DFT results

hexagonal CdS (#186), (0001) lamella of four cubic-stacked layers, for the two interfaces together; PBEsol on r2SCAN geometries (remark: not checked against measurements); fault energy 14.9 mJ/m²
cubic GaAs (#216), (111) intrinsic stacking fault, 2×10²⁰ h⁺/cm³ in the valence band; LDA on r2SCAN geometries (remark: not checked against measurements); fault energy 50.9 mJ/m²